We ran rev-vdW-DF2 on adsorbed CH$_3$Cl on Sc–Si-terminated ScSi(010) (lattice constants ordered c < a < b) (remark: this method missed its lab check; the program warned about an electronic state) and found that its adsorbate binding energy (negative = attractive) is -0.62 eV and its formation energy relative to CH$_4$(g), HCl(g) and H$_2$(g) is 0.23 eV.

We ran harmonic transition-state theory on RPBE//rev-vdW-DF2 on the formation of NH$_2$* and H* from NH$_3$* on the Mo/N-terminated β-Mo$_2$N(001) slab and found that its log10 of the reverse rate constant in s⁻¹ at 300 °C, per site at unit coverages is 2.4 and its log10 γ at 300 °C, γ = reaction probability per gas-surface collision is -6.2.

When N₂H₄ adsorbed on the Ru (101̄1) facet is calculated with r2SCAN+rVV10//rev-vdW-DF2 (remark: the same calculation in rev-vdW-DF2 missed its lab check on binding energies), the harmonic-oscillator adsorption free energy at 10 Pa, 200 °C is -0.71 eV, the harmonic-oscillator adsorption free energy at 10 Pa, 300 °C is -0.45 eV and the harmonic-oscillator adsorption free energy at 10 Pa, 400 °C is -0.20 eV.

When the band of the Si-Cl stretch of Cl bonded to Si (mixed with the skeletal bend at SiH bonded to Cl and two O; one mode per cell) at the reacting site after the step O-SiHCl2* + H2O → O-SiHCl(OH)* + HCl (earlier: SiHCl3 binds at O-H and loses Cl as HCl) on SiO$_2$ (amorphous, surface OH: 4.1 nm⁻²) (1.5 nm² cell) is calculated with DFT (PBEsol) (remark: such values missed their lab check in r2SCAN+rVV10; one small patch, and a learned potential made the glass; the product may have lower forms; less sure, as it couples to atoms that were held), the harmonic frequency ω is 500 cm⁻¹.

When Mo(PhEt)2 adsorbed on Mo(110) precovered with 4.6 H per nm² (1.75 nm² cell, PhEt: ethylbenzene) is calculated with r2SCAN+rVV10//rev-vdW-DF2 (remark: the same calculation in rev-vdW-DF2 missed its lab check on clean surfaces), the adsorbate binding energy (negative = attractive) is -2.24 eV and the adsorption energy difference from the bare surface (positive if weaker) is 0.27 eV.

When a native aluminum interstitial ($\mathrm{Al_{i}}$) in Zr$_3$Al (Pm$\bar{3}$m) is calculated with RPBE (remark: the same calculation in r2SCAN missed its lab check on diffusion in compounds), the migration energy barrier is 0.10 eV and the sum of defect formation energy and migration barrier, stoichiometric crystal at 300 °C is 3.78 eV.

When gaseous Ni(C2H4)(CO)2 (name: dicarbonyl(ethylene)nickel) is calculated with binary-encounter-Bethe (BEB) theory on Hartree-Fock orbitals with an ωB97M-V threshold (remark: not checked against measurements; its ionization threshold is unsure; Hartree-Fock's electronic state may differ from DFT's), the total electron-impact ionization cross section Q$_{ion}$(50 eV) is 10.9 Å², the total electron-impact ionization cross section Q$_{ion}$(70 eV) is 12.4 Å², the total electron-impact ionization cross section Q$_{ion}$(100 eV) is 12.8 Å², the total electron-impact ionization cross section Q$_{ion}$(200 eV) is 11.4 Å², the total electron-impact ionization cross section Q$_{ion}$(500 eV) is 7.43 Å² and the total electron-impact ionization cross section Q$_{ion}$(1000 eV) is 4.73 Å².

When a two-atom system of uncharged Mg and W in free space (lowest electronic state found, relative to the separate atoms) is calculated with scalar-relativistic MP2 (remark: not checked against measurements), the E$_{int}$ at R = 0.25 Å is 8432.1 eV, the E$_{int}$ at R = 0.3 Å is 5350.7 eV, the E$_{int}$ at R = 0.35 Å is 3563.2 eV, the E$_{int}$ at R = 0.4 Å is 2474.6 eV, the E$_{int}$ at R = 0.45 Å is 1768.7 eV and the E$_{int}$ at R = 0.5 Å is 1283.6 eV.

We ran r2SCAN+rVV10 on polar orthorhombic (Pca21) ZrO2 with Si on 6.25% of the cation sites and Ce on 6.25% of the cation sites (stress-free, one quasi-random Zr28Si2Ce2O64 cell, single domain, axis 1 the long one and 3 along the polarization as counted from fluorite) (remark: not checked against measurements) and found that its d33 is -4.0 pm/V, its d31 is -4.2 pm/V, its d32 is -4.1 pm/V, its d15 is -5.3 pm/V, its d24 is 14.7 pm/V and its effective d33,f of a film clamped by its substrate, along c is -6.48 pm/V.

We ran r2SCAN meta-GGA on a Zn atom (bonded to 4 O; 3.49 Å from the defect) at interstitial H (charge +1; as a hydroxyl; nearest metals Ga at 2.5 Å, In at 2.8 Å, In at 2.9 Å, In at 3.0 Å and In at 3.0 Å) in low-density amorphous InGaZnO$_4$ (4.75 g/cm³) (remark: not checked against measurements; a learned potential made the glass; includes a lasting rearrangement of the glass; without the cell's charged background, about 0.2 eV higher per unit of positive charge; with the core hole its sign may differ) and found that its initial-state zinc 1s core-electron binding energy minus its mean value in the film without defects is -0.23 eV and its ΔE$_B$(Zn 1s, initial state) with respect to the same site in the defect-free cell is 0.05 eV.

When Cl⁻ production by DEA to gas-phase InCl$_3$(CO) with InCl$_2$(CO) as the neutral fragment is calculated with B2GP-PLYP-D3(BJ)//ωB97X-D3(BJ) (remark: not checked against measurements), the thermodynamic energy threshold E$_{thr}$ at 0 K is 0.26 eV.

We ran r2SCAN ΔSCF on r2SCAN+rVV10 geometries on a C atom (in C6H15InN; bonded to 2 H, C and In) of reacted (3-dimethylaminopropyl)dimethylindium (split into C6H15InN (on Cu) and CH3 (on Cu)) on clean Cu(111) (coverage 1.14 per nm²) (remark: its lab check passed, but had no case like this; other products may be lower) and found that its C 1s core-electron binding energy (CEBE) from E$_F$ on a scale anchored to one measured line is 283.60 eV.

When a two-atom system of uncharged N and Ca in free space (lowest electronic state found, relative to the separate atoms) is calculated with scalar-relativistic LDA (remark: not checked against measurements; the basis may hold a barely bound electron too tightly), the E$_{int}$ at R = 0.5 Å is 378.2 eV.

When splitting of chemisorbed CH$_2$CH into adsorbed CH$_2$C and a hydrogen adatom on Al-terminated Al$_3$Ti(110) is calculated with optB88-vdW//rev-vdW-DF2 (remark: not checked against measurements), the ΔE$_{rxn}$ (species adsorbed separately) is -0.02 eV.

When Al–Cl bond cleavage (Al(N(CH$_3$)$_2$)2Cl* → Al(N(CH$_3$)$_2$)2* + Cl*) on the Al/Rh termination of RhAl(110) is calculated with r2SCAN+rVV10//rev-vdW-DF2 (remark: the same calculation in rev-vdW-DF2 missed its lab check), the forward activation barrier from the adsorbed reactant is 0.50 eV and the apparent activation barrier, referenced to the gas-phase reactant is -2.44 eV.

We ran ωB97M-V/C-PCM//B3LYP-D4 on the aqueous cleavage of the Si-Si bond of Si(AsH2)(SiH3)(OH)-SiH3 (a cluster model of silicon with arsenic) by HF2⁻ (3 further explicit waters, etchant at 1 mol/L, associative path) (remark: this method missed its lab check; in ωB97M-V/SMD it lies below a neighboring minimum, so is no barrier from that side) and found that its Gibbs free energy of TS3 (3 H transfers) relative to the separated reactants at 25 °C is 54.8 kJ mol⁻¹.

We ran r2SCAN+rVV10 on Ti(OMe)4 adsorbed on Si(100)-(2×1), with one OH and one H on each dimer, and every OH on the same side of the row (coverage 0.85 per nm², intact) (remark: at best metastable, as a reacted form is lower in r2SCAN+rVV10) and found that its total Bader charge summed over the adsorbate atoms, net of nuclear charge is -0.01 e and its adsorption-induced vacuum level shift is -0.28 eV.

We ran PBEsol ΔSCF on HSE06 geometries on an O atom (bonded to 1 Si at 1.61 Å and 2 La at 2.37 to 2.44 Å; 0.2 Å into the amorphous HfO2 from the SiO2/HfO2 interface nearest the channel's upper face) in a stack of Si(001)-supported HfO$_2$/SiO$_2$ containing La dopants (remark: atoms' shifts narrowly missed their lab check; one small model of the interface; includes this model's interface dipole) and found that its O 1s core-level shift (CLS) from the average BE inside the amorphous SiO$_2$ covering the channel's upper face is -1.58 eV, its initial-state (IS) core-level shift ΔE$_{IS}$ of O 1s, with the mean binding energy inside the amorphous SiO$_2$ on the channel's top face taken as zero is -0.85 eV and its final-state (FS) part of the oxygen 1s photoemission shift, measured from the average line inside the amorphous SiO$_2$ atop the channel is -0.73 eV.

We ran CCSD(T)//ωB97X-D3(BJ) on the gas-phase dissociative ionization e⁻ + H2NO → NH2⁺ + O + 2 e⁻ (remark: not checked against measurements) and found that its thermodynamic energy threshold E$_{thr}$ at 0 K is 14.82 eV.

When a Ga atom (with a share of the trapped electrons; neighbours O at 1.92, 1.93 and 1.94 Å; nearest metal Zn at 2.46 Å; 1.74 Å from the defect) at an O vacancy (charge 0; the missing O was bonded to 1 In, 1 Ga and 1 Zn; nearest metals Zn at 1.5 Å, Ga at 1.7 Å, In at 2.7 Å, Zn at 3.2 Å and Zn at 3.4 Å) in amorphous In-Ga-Zn oxide (In:Ga:Zn = 5:1:6) is calculated with LAK on r2SCAN geometries (remark: such values missed their lab check; a learned potential made the glass; it may ionize in a larger cell), the C_Q(⁷¹Ga) is -17.2 MHz and the EFG asymmetry parameter η is 0.75.

We ran optB88-vdW//rev-vdW-DF2 on TaCl$_5$/Al$_3$Ta(110) (Al-terminated) (remark: the same calculation in rev-vdW-DF2 missed its lab check on binding energies) and found that its harmonic-oscillator adsorption free energy at 10 Pa, 200 °C is -0.96 eV, its harmonic-oscillator adsorption free energy at 10 Pa, 300 °C is -0.69 eV and its harmonic-oscillator adsorption free energy at 10 Pa, 400 °C is -0.42 eV.

We ran PBEsol + non-self-consistent spin-orbit coupling on rescaled r2SCAN geometries on a free-standing (110) slab, 0.43 nm thick, of trimolybdenum silicide (Pm$\bar{3}$n) (5 atomic layers, both faces Si-terminated, 300 K, current along [1-10]) (remark: not checked against measurements) and found that its ballistic Landauer conductance per unit width at μ − E$_F$ = -0.2 eV is 4.85 G₀/nm, its ballistic Landauer conductance per unit width at μ − E$_F$ = -0.1 eV is 4.38 G₀/nm, its ballistic Landauer conductance per unit width at μ − E$_F$ = +0.1 eV is 3.38 G₀/nm and its ballistic Landauer conductance per unit width at μ − E$_F$ = +0.2 eV is 3.66 G₀/nm.

We ran LAK + Boltzmann transport with a constant mean free path on skutterudite NiSb$_3$ (r2SCAN structure) (remark: the same calculation in r2SCAN missed its lab check) and found that its ordinary Hall coefficient for ω$_{cτ}$ ≪ 1 at 295 K (R$_H$ < 0 for electrons) is -7.33 ×10⁻¹⁰ m³/C.

We ran ωB97M-V//PBE0-D3(BJ) on the gas-phase reaction ZrCl3(NEt2) → ZrHCl3 + EtN=CHMe (remark: not checked against measurements; the saddle lies below the separated products) and found that its ΔH^‡(298 K), single step is 165.5 kJ mol⁻¹, its Gibbs free energy of activation at 298 K and 1 bar (one step) is 169 kJ mol⁻¹, its Gibbs free energy of activation at 500 K and 1 bar (one step) is 170 kJ mol⁻¹ and its Gibbs free energy of activation at 700 K and 1 bar (one step) is 170 kJ mol⁻¹.

We ran r2SCAN+rVV10 on Mo(CO)6 adsorbed on a full inhibitor layer of HCOOH (bound by HCOOH + OH* → CHO2* + H2O; 4.5 per nm²), less one molecule per cell, on amorphous Al$_2$O$_3$ with 7.2 OH per 100 Å² of surface (1.11 nm² cell) (remark: one patch of a glass that a learned potential made; the slab has a lower form) and found that its minimum O(molecule)–Al(surface) distance is 2.70 Å, its Δz of the precursor's Mo from the undisturbed layer's top heavy atom, positive above it is 1.0 Å and its Bader net charge of the adsorbate is -0.02 e.

We ran optB88-vdW//rev-vdW-DF2 on the reaction H2O* + O* → 2 OH* on Ru/Si-terminated CsCl-type RuSi(110) (remark: the same calculation in rev-vdW-DF2 missed its lab check) and found that its transition-state energy relative to the separately adsorbed reactants is 0.27 eV.

When an isolated pair of neutral O and Ag atoms (lowest electronic state found, relative to the separate atoms) is calculated with scalar-relativistic r2SCAN (remark: not checked against measurements), the E$_{int}$ at R = 0.5 Å is 759.4 eV, the E$_{int}$ at R = 0.6 Å is 412.7 eV, the E$_{int}$ at R = 0.7 Å is 232.4 eV, the E$_{int}$ at R = 0.8 Å is 136.4 eV, the E$_{int}$ at R = 0.9 Å is 82.22 eV and the E$_{int}$ at R = 1 Å is 49.86 eV.

When the gas-phase reaction AlF2I → AlFI + F is calculated with r2SCAN+rVV10//PBE0-D3(BJ) (remark: not checked against measurements), the reaction enthalpy at 298 K is 626.4 kJ mol⁻¹.

We ran optB88-vdW//rev-vdW-DF2 on splitting of chemisorbed Nb(CH$_3$)$_2$Cl into adsorbed Nb(CH$_3$)$_2$ and a chlorine adatom on Si-terminated NbSi$_2$(10$\bar{1}$2) (remark: this method puts whole depositions too far uphill; the surface itself rearranges; a bond is so stretched that an adsorbate may be little more than its pieces) and found that its ΔE$_{rxn}$ (species adsorbed separately) is 0.09 eV.

We ran r2SCAN with HSE06 band edges + a polaron self-interaction correction on tin replacing titanium ($\mathrm{Sn_{Ti}}$) in ordered PbZr$_{0.5}$Ti$_{0.5}$O$_3$ (R3m) (remark: may be too deep; the host's gap is unsure) and found that its (+1/0) charge transition level above the VBM is 0.20 eV and its donor ionization energy (+1/0) is 3.68 eV.

When a free-standing (110) slab of cubic (Fm-3m) ZrO$_2$ with 8 cation layers (bare) is calculated with PBEsol on r2SCAN+rVV10 geometries (remark: not checked against measurements), the bulk energy of the parent phase with respect to monoclinic P21/c bulk is 143.3 meV per cation.

We ran a collision-limit estimate on ωB97M-V//PBE0-D3(BJ) on the gas-phase reaction TeH(SH) → TeH + SH (remark: not checked against measurements; spin-orbit coupling is treated only roughly) and found that its log10(k∞,max/s⁻¹) at 200 °C is -6.7, its log10(k∞,max/s⁻¹) at 300 °C is -2.7 and its log10(k∞,max/s⁻¹) at 400 °C is 0.1.